Computed values

According to Boltzmann equation in r2SCAN, Mg2AlCr3S8 in R-3m (remark: without scattering by spins) has a ratio of the best direction's lattice thermal conductivity to the worst's at 300 K by the Boltzmann equation in r2SCAN of 1.11, a lattice thermal conductivity in its worst direction at 300 K by the Boltzmann equation in r2SCAN of 16.89 W/(m K) and a mean lattice thermal conductivity in r2SCAN at 300 K of 18.1 W/(m K).

At the r2SCAN level, YMg<sub>2</sub>In<sub>3</sub> in P4/mmm, No. 123 (spin-orbit: if heavy) shows a phonon-limited resistivity at 300 K along the best direction in r2SCAN, with any correction for spin-orbit coupling of 13.03 μΩ cm, a ratio of the highest to the lowest resistivity by direction in r2SCAN, with any correction for spin-orbit coupling of 1.62, a phonon-limited resistivity at 77 K by Ziman's formula in r2SCAN, with any correction for spin-orbit coupling of 2.87 μΩ cm, a rise of the phonon-limited resistivity with temperature at 300 K in r2SCAN, with any correction for spin-orbit coupling of 0.350 % per K, a Drude lifetime of the electrons at 300 K in r2SCAN, with any correction for spin-orbit coupling of 13.3 fs and a plasma energy in r2SCAN, with any correction for spin-orbit coupling of 4.97 eV.

According to r2SCAN, K3Au3Sb2 in R-3m has a shear modulus of 10 GPa and a Young's modulus of 26 GPa.

According to r2SCAN, type-I clathrate Na<sub>4</sub>Si<sub>23</sub> has a shear modulus of 51 GPa and a Young's modulus of 127 GPa.